DFT results

compound  symmetry  case  method  result
FeIS<sub>2</sub>  C2/m, #12  -  PBEsol  density ρ 5.285 g/cm^3; avg. NN distance r<sub>NN</sub> 2.362 angstrom; lattice parameter a 6.012 angstrom; length of lattice vector b 3.480 angstrom; lattice constant c 7.679 angstrom; interaxial angle β in the conventional cell 105.1 deg
Co<sub>5</sub>Pd<sub>3</sub>  R3m, #160  at 10 GPa  PBEsol  average DOS within approximately ±0.2 eV of the Fermi level 1.021 states/eV per atom; spin polarisation of the electronic states near the Fermi level -66.11 %; largest atomic spin magnetic moment 1.924 μ_B
Br<sub>6</sub>HfHg<sub>3</sub>Se<sub>2</sub>  P2<sub>1</sub>/c, #14  +3.38% shear strain between [100] and [010]  r2SCAN50  calculated E<sub>g</sub> (direct) 5.702 eV
1T-TiTe2  P-3m1  -1% uniaxial strain along [11-20]  rVV10  average DOS within approximately ±0.2 eV of the Fermi level 0.518 states/eV per atom; mean Fermi velocity ⟨v<sub>F</sub>⟩ 3.808 10⁵ m/s; ΔE vs. the undeformed cell 0.540 meV/atom; uniaxial stress σ (positive in tension) -0.659 GPa